- Cs2LiSbBr6 (space group P4/mmm): PET-OMat-S (machine-learned potential) lowest optical phonon frequency at Γ (imaginary shown as negative) -71.18 cm⁻¹
- Cu$_2$In$_2$S$_3$Se (space group C2), +0.5% strain applied along the [010] axis: PET-OMAD-S+D3(BJ) (machine-learned potential) lowest optical phonon frequency at Γ (imaginary shown as negative) 57.41 cm⁻¹
- Ga$_3$Al$_3$NSb$_5$ (space group Pmm2): PET-OMAD-S (machine-learned potential) lowest optical phonon frequency at Γ (imaginary shown as negative) -78.57 cm⁻¹
- Zn$_2$SeTe (space group P3m1), +3% strain applied along the [0001] axis: SevenNet-l3i5 (machine-learned potential) lowest optical phonon frequency at Γ (imaginary shown as negative) 49.15 cm⁻¹
- WSiAs (space group P4/nmm), cell parameters taken from NbSiAs: PBEsol lowest optical phonon frequency at Γ (imaginary shown as negative) 104.7 cm⁻¹
- IrCoNi$_2$Si$_4$ (space group Pm): PET-OMat-S (machine-learned potential) lowest optical phonon frequency at Γ (imaginary shown as negative) 123.8 cm⁻¹
- LaTeCl (space group P4/nmm), -3.6% strain applied along the [110] axis: PBEsol lowest optical phonon frequency at Γ (imaginary shown as negative) 60.78 cm⁻¹
- BaSnO$_2$ (space group P4mm): r²SCAN+rVV10 lowest optical phonon frequency at Γ (imaginary shown as negative) 137.4 cm⁻¹
- GeSi$_3$ (space group R3m), biaxial ε$_∥$ = +4.5%, (0001) plane: Tersoff (force field) lowest optical phonon frequency at Γ (imaginary shown as negative) 133.0 cm⁻¹
- Al$_3$S$_4$ (space group Fd-3m): PET-MAD-S 1.6 (machine-learned potential) lowest optical phonon frequency at Γ (imaginary shown as negative) 140.9 cm⁻¹
- TiHf$_3$C$_3$N (space group R3m): SevenNet-0 (machine-learned potential) lowest optical phonon frequency at Γ (imaginary shown as negative) 75.40 cm⁻¹
- Mg$_4$Se$_3$Te (space group P3m1), +1.6% strain applied along the [1-100] axis: PBEsol lowest optical phonon frequency at Γ (imaginary shown as negative) 32.92 cm⁻¹, direction-averaged optical dielectric constant 5.019, direction-averaged n(0) 2.240